Re (P63/mmc, No. 194), dissolved Ir; RPBE on r²SCAN geometries (remark: the same calculation in r2SCAN missed its lab check on differences between solutes); equilibrium vacancy-mechanism diffusion activation energy Q, measured from its lowest-energy site 5.35 eV
Hf (P63/mmc, No. 194), dissolved Ge; RPBE on r²SCAN geometries (remark: the same calculation in r2SCAN missed its lab check on differences between solutes); equilibrium vacancy-mechanism diffusion activation energy Q, measured from its lowest-energy site 2.84 eV
Ag (Fm-3m), dissolved Fe; PBEsol on r²SCAN geometries (remark: the same calculation in r2SCAN missed its lab check on differences between solutes); equilibrium vacancy-mechanism diffusion activation energy Q, measured from its lowest-energy site 1.87 eV